{"compound": "ordered Ta0.5Nb0.5V2", "space_group": "F-43m", "method": "r2SCAN", "bulk modulus B_0 [GPa]": 202}
{"compound": "Ti3VC2", "space_group": "Imma", "method": "r2SCAN", "bulk modulus B_0 [GPa]": 199}
{"compound": "ordered CaMg1.5Zn0.5", "space_group": "P63/mmc", "method": "r2SCAN", "bulk modulus B_0 [GPa]": 35}
{"compound": "PrTmS3", "space_group": "P21/m", "method": "r2SCAN", "bulk modulus B_0 [GPa]": 83}
{"compound": "Zr2InGa2", "space_group": "P4/mbm", "method": "r2SCAN", "bulk modulus B_0 [GPa]": 115}
{"compound": "BaTe2F10", "space_group": "C2/c", "method": "r2SCAN+rVV10", "bulk modulus B_0 [GPa]": 35}
{"compound": "ordered CdTe0.25Se0.75", "space_group": "P-43m", "method": "r2SCAN+rVV10", "bulk modulus B_0 [GPa]": 51}
{"compound": "ScPtZn", "space_group": "Cmcm", "method": "r2SCAN", "bulk modulus B_0 [GPa]": 133}
{"compound": "NbMoSi", "space_group": "P-62m", "method": "r2SCAN", "bulk modulus B_0 [GPa]": 230}
{"compound": "Fe3Ni8", "space_group": "C2/m", "method": "r2SCAN", "bulk modulus B_0 [GPa]": 208}
{"compound": "SrB6", "space_group": "Pm-3m", "method": "r2SCAN", "bulk modulus B_0 [GPa]": 153}
{"compound": "MgRh2Al2", "space_group": "P4/mbm", "method": "r2SCAN", "bulk modulus B_0 [GPa]": 154}
{"compound": "G-phase V6Ni16Si7", "method": "r2SCAN", "bulk modulus B_0 [GPa]": 202}
{"compound": "Zr3NiIrAuAl3", "space_group": "P-6", "method": "r2SCAN", "bulk modulus B_0 [GPa]": 154}
{"compound": "CaSn2Br6", "space_group": "C2/m", "method": "r2SCAN+rVV10", "bulk modulus B_0 [GPa]": 20}
{"compound": "MnNi6Ga", "space_group": "P4/mmm", "method": "r2SCAN", "bulk modulus B_0 [GPa]": 193}
{"compound": "Sc6Se2S3", "space_group": "C2/m", "method": "r2SCAN", "bulk modulus B_0 [GPa]": 86}
{"compound": "CaScAu2Si2", "space_group": "P-6m2", "method": "r2SCAN", "bulk modulus B_0 [GPa]": 89}
{"compound": "Pd8In2As", "space_group": "P4/mmm", "method": "r2SCAN", "bulk modulus B_0 [GPa]": 161}
{"compound": "TaCu2Au3", "space_group": "P4/mmm", "method": "r2SCAN", "bulk modulus B_0 [GPa]": 173}
{"compound": "Ag2AuV3S6", "space_group": "P-62m", "method": "r2SCAN", "bulk modulus B_0 [GPa]": 76}
{"compound": "BaV3(BO3)4", "space_group": "P1", "method": "r2SCAN+U", "bulk modulus B_0 [GPa]": 155}
{"compound": "LaPd5As", "space_group": "P4/mmm", "method": "r2SCAN", "bulk modulus B_0 [GPa]": 129}
{"compound": "Y2Cu2O2TeSe", "space_group": "P4mm", "method": "r2SCAN", "bulk modulus B_0 [GPa]": 86}
{"compound": "La2Ni7Al12", "space_group": "P-6", "method": "r2SCAN", "bulk modulus B_0 [GPa]": 119}
{"compound": "Sr6TeSe3S2", "space_group": "C2/m", "method": "r2SCAN+rVV10", "bulk modulus B_0 [GPa]": 46}
{"compound": "C8H13I2NO", "space_group": "P21", "method": "r2SCAN+rVV10", "bulk modulus B_0 [GPa]": 11}
{"compound": "YPd4In3", "space_group": "P4/mmm", "method": "r2SCAN", "bulk modulus B_0 [GPa]": 121}
{"compound": "Ni6AsTe2", "space_group": "I4mm", "method": "r2SCAN", "bulk modulus B_0 [GPa]": 112}
{"compound": "LaPt3Ge", "space_group": "Cmcm", "method": "r2SCAN", "bulk modulus B_0 [GPa]": 156}
{"compound": "Ga2TeSeS", "space_group": "Cc", "method": "r2SCAN+rVV10", "bulk modulus B_0 [GPa]": 33}
{"compound": "Zr4SiC3", "space_group": "P63/mmc", "method": "r2SCAN", "bulk modulus B_0 [GPa]": 186}